DFT results

With r2SCAN, we obtain for CaMg₅Sb₄ in P3̄m1 a lowest optical phonon at the zone centre (negative if imaginary) of 44.41 cm⁻¹, a mean lattice thermal conductivity at 300 K of 1.536 W/(m K), a lattice thermal conductivity across the c axis at 300 K of 1.514 W/(m K), a lattice thermal conductivity along the c axis at 300 K of 1.579 W/(m K) and a mean lattice thermal conductivity at 300 K with a single isotope of each element of 1.553 W/(m K). As measured, Ga0.8In0.2As (alloy, F-43m) has a band gap of 1.13 eV (film, 300 K, direct; epitaxial single crystal on (100) GaAs, n = 1e17-1e18 cm-3, electroreflectance). With LDA, we obtain for InGa₄As₅ in R3m a calculated band gap of 0.0 eV. Calculations on Co4NiAu in P4/mmm with LDA yield a magnetic moment of 1.2 μB per atom. With HISS+SOC, we obtain for HfZr₃STe₇ in P3m1 a calculated band gap of 0.0 eV.